Calculated properties

compound	theory	λ	Σλ_ν/λ for the three lowest phonon branches (ν = 1–3) [%]	superconducting Tc [K]	anisotropic superconducting transition temperature [K]	electronic specific heat coefficient γ including electron-phonon enhancement [mJ/(K² mol of formula units)]	electronic density of states N(EF) for both spin directions [per eV per atom]
C15 CaAl₂	r2SCAN	0.34	15	0.00	0.00	3.9	0.41